At the DFT (r2SCAN) level, Hf2ZrGeO8 [C2/m] shows a volume of 11.7 Å³ per atom.
According to DFT-PBEsol, intermetallic MnPd6In [Cmmm] has a volume of 15.0 Å³ per atom.
At the DFT (r2SCAN) level, Mg2Hg2S3Se [R-3m] shows a volume of 20.1 Å³ per atom.
According to MACE-MPA-0 (machine-learned potential), intermetallic MnRuRhGa [R3m] (external pressure of 6 GPa) has a volume of 13.5 Å³ per atom.